Calculated properties

* melt-quenched amorphous InGaZnO4 (quench rate 270 K/ps), O atom (of a hydroxyl; neighbours Ga at 1.87 Å (which has 4 O), In at 2.26 Å (6 O); H at 0.983 Å; 0.98 Å from the defect) at interstitial H (charge +1; as a hydroxyl; nearest metals Ga at 2.4 Å, Ga at 2.6 Å, In at 2.7 Å, In at 2.8 Å and Ga at 2.9 Å): r2SCAN (remark: not checked against measurements; a learned potential made the glass; without the cell's charged background, about 0.2 eV higher per unit of positive charge; with the core hole its sign may differ) initial-state O 1s binding-energy shift (relative to its element's mean in the defect-free film) 1.28 eV, initial-state O 1s binding-energy shift (relative to the same atom without the defect) 1.55 eV